First-principles data

compound & system & method & zero-point energy correction to the barrier relative to the adsorbed reactant [eV] & ΔZPE (separated reactants → TS) [eV] & ZPE correction to E$_{ads}$ (before reaction) [eV] & vibrational zero-point energy of the separated products relative to that of the separated reactants [eV] \\
\hline
Si(111) with a monolayer of H (one on each outermost Si atom) & etch step (*Si)GeH(OH)2 + HCl(g) → *SiH + GeHCl(OH)2(g) (HCl breaking the last Ge-Si back bond), periodic slab with a lateral area of 1.15 nm² & r2SCAN+rVV10 & -0.07 & -0.01 & 0.06 & 0.04 \\